Simulation summary

We ran PBEsol on HSE06 geometries on substitutional yttrium on the aluminum site complexed with substitutional yttrium on the aluminum site in alpha-aluminium oxide (charge +1, spin 1/2, about C1 symmetry, nucleus: Al with 6 O at 1.80 to 2.01 Å, 1.97 Å from the atom with the most spin) (remark: the isotropic part lacks core polarization) and found that its ²⁷Al Fermi contact coupling A_iso is -12.4 MHz and its axial part b of the aluminum-27 hyperfine interaction (A∥ = A_iso + 2b) is -0.52 MHz.

When substitutional titanium on the aluminum site complexed with substitutional oxygen on the nitrogen site in aluminum nitride (charge +1, spin 1/2, about Cs symmetry, nucleus: Al with 3 N at 1.85 to 1.88 Å and 1 O at 1.93 Å, 3.08 Å from the atom with the most spin) is calculated with DD-PBE0 on HSE06 geometries (remark: the isotropic part lacks core polarization), the ²⁷Al Fermi contact coupling A_iso is 4.28 MHz and the axial part b of the aluminum-27 hyperfine interaction (A∥ = A_iso + 2b) is 0.53 MHz.

When substitutional tungsten on the hafnium site complexed with substitutional aluminum on the zirconium site in ordered Hf0.5Zr0.5O2 in Pc, No. 7 (polar orthorhombic phase, Hf and Zr in alternate (001) planes, charge -2, spin 3/2, about C1 symmetry, nucleus: Al with 6 O at 1.87 to 2.08 Å, part of the defect, 3.62 Å from the atom with the most spin) is calculated with DD-PBE0 on HSE06 geometries (remark: the isotropic part lacks core polarization), the ²⁷Al Fermi contact coupling A_iso is 12.6 MHz and the axial part b of the aluminum-27 hyperfine interaction (A∥ = A_iso + 2b) is 0.83 MHz.

When substitutional scandium on the hafnium site complexed with substitutional aluminum on the hafnium site in hafnium dioxide in Pca2_1, No. 29 (charge -1, spin 1/2, about C1 symmetry, nucleus: Al with 6 O at 1.91 to 2.03 Å, part of the defect, 1.91 Å from the atom with the most spin) is calculated with DFT-HSE06 (remark: this charge is never the stable one; the electron may be partly the host's own; the isotropic part lacks core polarization), the ²⁷Al Fermi contact coupling A_iso is -30.0 MHz and the axial part b of the aluminum-27 hyperfine interaction (A∥ = A_iso + 2b) is 1.07 MHz.

When an interstitial hydrogen atom complexed with substitutional aluminum on the germanium site in α-quartz germanium oxide (charge +1, spin 1/2, about C1 symmetry, nucleus: Al with 4 O at 1.69 to 1.82 Å, part of the defect, 1.82 Å from the atom with the most spin) is calculated with PBEsol on HSE06 geometries (remark: HSE06, which gave the structure, may spread the hole too far; the isotropic part lacks core polarization), the ²⁷Al Fermi contact coupling A_iso is -25.7 MHz and the axial part b of the aluminum-27 hyperfine interaction (A∥ = A_iso + 2b) is 0.44 MHz.

We ran DD-PBE0 on HSE06 geometries on substitutional scandium on the silicon site complexed with substitutional aluminum on the silicon site in 4H-silicon carbide (4H polytype, charge -1, spin 1/2, on the hexagonal site of Si and the quasi-cubic site of Si, about Cs symmetry, nucleus: Al with 4 C at 1.95 to 1.99 Å, part of the defect, 1.99 Å from the atom with the most spin) (remark: the isotropic part lacks core polarization) and found that its ²⁷Al Fermi contact coupling A_iso is -23.3 MHz and its axial part b of the aluminum-27 hyperfine interaction (A∥ = A_iso + 2b) is 2.09 MHz.

When a substitutional tellurium dopant complexed with a substitutional aluminum dopant in silicon (charge 0, spin 1/2, about C3v symmetry, nucleus: Al with 3 Si at 2.40 Å and 1 Te at 2.69 Å, part of the defect, 4.27 Å from the atom with the most spin) is calculated with DFT-HSE06 (remark: the cell is far too small for this state; the isotropic part lacks core polarization), the ²⁷Al Fermi contact coupling A_iso is 6.69 MHz and the axial part b of the aluminum-27 hyperfine interaction (A∥ = A_iso + 2b) is 1.24 MHz.